With CHGNet 0.3.0 (machine-learned potential), we obtain for CaF12Ni4Sr (C2/m) (+2% (001) biaxial strain) an energy relative to the unstrained cell of 2.158 meV/atom and a mean in-plane stress, positive in tension of 1.260 GPa. With GGA-PBEsol, we obtain for La2AsN (P4/mmm) (+1.2% uniaxial strain along [110]) an energy relative to the unstrained cell of 1.753 meV/atom and a uniaxial stress, positive in tension of 1.991 GPa. With PET-OMat-S (machine-learned potential), we obtain for A15 Nb3Sb (+2% strain along [001], no Poisson relaxation) an energy relative to the unstrained cell of 4.947 meV/atom and a uniaxial stress, positive in tension of 4.131 GPa. With CHGNet 0.3.0 (machine-learned potential), we obtain for WMo3VC5 (Amm2) (+1% uniaxial strain along [001]) an energy relative to the unstrained cell of 0.862 meV/atom and a uniaxial stress, positive in tension of 2.604 GPa.